Computed values

Calculations on a (010)-oriented surface of titanium germanide Ti5Ge (#65) (d_slab = 6.4 Å) with r²SCAN yield a mean distance to the nearest neighbour of 2.748 Å, a distance between the film's outermost nuclei of 3.934 Å and a shortest distance between two atoms of 2.746 Å. With HSE06, we obtain for LiTaCoAl intermetallic (#216) a calculated band gap of 1.4 eV. With optB88-vdW, we obtain for the (010) surface of RbNbS3 (Cmc21) (12.2 Å film) (remark: doubtful: it includes the strain energy of another functional's geometry) a surface energy of 0.3 J/m². With r²SCAN, we obtain for the (0001) Co surface (#191) (d_slab = 11.2 Å) a surface energy of 2.7 J/m². Measurements on Co (phase not stated) find a mean surface energy of 2.282 J/m² (high temperature, printed temperature unit doubtful).